DFT results

* Ca2NiTeO6 [P2_1/c]: a search for hops corrected in HSE06 (with a learned potential, which alone relaxed some or all structures) (remark: here with no correction for the supercell's size) V_O hopping barrier E_mig for the easiest percolating pathway at the HSE06 level 1.77 eV
* NiSn(BO3)2 [R-3]: HSE06 (on a learned potential's structures, which DFT didn't relax again where its forces were small, with any size correction from that potential's own relaxations, and in HSE06's lattice) V_O hopping barrier E_mig for the easiest percolating pathway at the HSE06 level 1.21 eV